First-principles data

InGaZnO₄ in the amorphous state, reaction In-O + H2S → In-SH + H-O of one molecule with one In-O bond, at one 2.19 Å bond picked as typical, with the attacked In bonded to 6 O, and the leaving O to 4 In at angles of 108°, 112° and 139° to the bond by transition-state theory on r2SCAN+rVV10 (remark: not checked against measurements; a learned potential made the glass; other bonds change too; the attacked bond doesn't fully break; no tunnelling or back reaction) => log10 prefactor (s⁻¹, incl. ZPE term, 25 °C) 13.4, log10 prefactor (s⁻¹, incl. ZPE term, 400 °C) 13.3, log10 prefactor (s⁻¹, incl. ZPE term, 900 °C) 13.3
MoO₂Cl₂ adsorbate on a bare m-ZrO₂(001) slab, coverage 0.93 per nm², intact by r2SCAN+rVV10 (remark: partly dissociated, with a bond stretched by over 18%; the surface is metastable, as it has a lower form; at best metastable, as a reacted form is lower in r2SCAN+rVV10; a bond of the surface opens) => deformation energy of the surface 3.69 eV, adsorbate strain energy (distortion/interaction analysis) 3.21 eV, interaction energy of the deformed adsorbate and surface -10.42 eV, Ec^nl contribution to E_ads -0.60 eV, ΔZPE of adsorption 0.04 eV, highest-frequency harmonic mode of the adsorbate 836 cm^-1